Calculated properties

Crystal; Symmetry; Theory; Result
Ti₄CrBi₂; No. 140; r²SCAN; "shear modulus 48.9 GPa; Young's modulus 119 GPa; Poisson ratio 0.22; D_calc 7.77 g/cc; bulk modulus under hydrostatic loading 71.5 GPa; universal elastic anisotropy index 0.11"
Zn2SnSiN4; I-4; r²SCAN; "Si 3p PDOS per atom integrated over occupied states 1.1; centroid of the occupied Si 3p PDOS (E_VBM = 0) -4.47 eV; N 2p PDOS per atom integrated over occupied states 4.6; centroid of the occupied N 2p PDOS (E_VBM = 0) -2.97 eV"
Ca₄BiAsO; No. 107; r²SCAN; "C11 110 GPa; C12 28.3 GPa; C13 24.9 GPa; C33 86.9 GPa; C44 34.3 GPa; C66 43.1 GPa"
Y₂NiPt; No. 11; r²SCAN; "electric field gradient (EFG) Vzz at nickel nuclei -3.48 ×10²¹ V/m²; electric field gradient asymmetry η at the nickel nucleus 0.58; Ni quadrupolar coupling magnitude 13.6 MHz; maximum nickel nuclear quadrupole resonance (NQR) frequency 7.19 MHz"